Calculated properties

Calculations on the cesium sodium tin selenide CsNaSn2Se5 in No. 5 with r2SCAN+rVV10 yield a total magnetic moment per atom of 0.00 μ_B/atom.